DFT results

Crystal, Space group, Case, expt., Functional, Result
ZnTe, F-43m, "Sc substituting for Zn, 1 in 16", -, DFT-r2SCAN, unit cell dimension a 6.159 Å; avg. dopant–NN distance (4 neighbors) 2.820 Å; volumetric strain based on volume per atom 2.261 %
scheelite-type YVO4, I41/a, "Ce substituting for Y, 12.5% Ce", -, DFT-PBEsol, unit cell dimension a 5.020 Å; unit-cell parameter c 11.17 Å; avg. dopant–NN distance (8 neighbors) 2.403 Å; volumetric strain based on volume per atom 0.969 %
Ga₄Al₄N₇As, "Cm, no. 8", -, -, DFT-r2SCAN, unit cell dimension a 21.96 Å; lattice parameter b 3.241 Å; unit-cell parameter c 5.643 Å
Pd₂Se₃, "R3̄c, no. 167", "Te-for-Se substitution, 1 in 24", -, DFT-r2SCAN, unit cell dimension a 6.502 Å; unit-cell parameter c 16.90 Å; avg. dopant–NN distance (4 neighbors) 2.645 Å; volumetric strain based on volume per atom 0.906 %
Ca₂Ir₅B₄, "Fmmm, no. 69", -, -, DFT-r2SCAN, unit cell dimension a 5.498 Å; lattice parameter b 9.821 Å; unit-cell parameter c 11.27 Å
Ba₃RuCu₂O₉, "P3̄m1, no. 164", -, -, DFT-r2SCAN, unit cell dimension a 5.631 Å; unit-cell parameter c 6.977 Å
Hf₆O, "C2/m, no. 12", "N-for-O substitution, 1 in 4", -, DFT-r2SCAN, unit cell dimension a 5.557 Å; lattice parameter b 9.625 Å; unit-cell parameter c 5.104 Å; avg. dopant–NN distance (6 neighbors) 2.240 Å; volumetric strain based on volume per atom 0.220 %
HfMoN2, P312, "In substituting for Mo (site 3 of 3), 1 in 9", -, DFT-r2SCAN, unit cell dimension a 5.175 Å; unit-cell parameter c 5.751 Å; avg. dopant–NN distance (6 neighbors) 2.303 Å; volumetric strain based on volume per atom 1.902 %
Ti3AuC, Cmcm, "N substituting for C, 1 in 6", -, DFT-r2SCAN, unit cell dimension a 3.111 Å; lattice parameter b 11.07 Å; unit-cell parameter c 8.415 Å; avg. dopant–NN distance (6 neighbors) 2.107 Å; volumetric strain based on volume per atom -0.577 %
gallium niobate (GaNbO₄), "I4̄, no. 82", "Zn-for-Ga substitution, 1 in 4", -, DFT-PBEsol, unit cell dimension a 5.997 Å; unit-cell parameter c 8.474 Å; avg. dopant–NN distance (4 neighbors) 1.897 Å; volumetric strain based on volume per atom 1.736 %
Ru₂NiCuAl₄, "Pmmm, no. 47", -, -, DFT-r2SCAN, unit cell dimension a 3.018 Å; lattice parameter b 5.657 Å; unit-cell parameter c 6.024 Å; mass per unit volume 6.981 g/cc; mean distance to the closest neighbouring atom 2.541 Å; mean bond length at the Ru site for 14-fold coordination 2.720 Å
HfTaNbC₃, "P4mm, no. 99", "W-for-Ta substitution (site 2 of 2), 1 in 8", -, DFT-r2SCAN, unit cell dimension a 3.198 Å; unit-cell parameter c 13.55 Å; avg. dopant–NN distance (6 neighbors) 2.242 Å; volumetric strain based on volume per atom -0.319 %
CdGa2Se2Te2, C2, "Bi substituting for Te, 1 in 10", -, DFT-HSE06, unit cell dimension a 8.349 Å; lattice parameter b 11.37 Å; unit-cell parameter c 5.986 Å; avg. dopant–NN distance (3 neighbors) 2.766 Å; volumetric strain based on volume per atom 0.704 %
4Hc-tantalum diselenide, -, -, "a = 3.436, c = 25.532 Å (4Hc)", r²SCAN+D3(BJ), unit cell dimension a 3.448 Å; unit-cell parameter c 25.68 Å
Ti₂Ni₃Si₄, "Cmce, no. 64", -, -, DFT-r2SCAN, unit cell dimension a 5.030 Å; lattice parameter b 13.36 Å; unit-cell parameter c 6.651 Å; mass per unit volume 5.711 g/cc; mean distance to the closest neighbouring atom 2.359 Å; closest atom–atom distance 2.249 Å
W2VReS8, Pmm2, "P substituting for S (site 4 of 4), 1 in 16", -, r²SCAN+D3(BJ), unit cell dimension a 3.152 Å; lattice parameter b 12.17 Å; unit-cell parameter c 5.464 Å; avg. dopant–NN distance (3 neighbors) 2.359 Å; volumetric strain based on volume per atom -0.601 %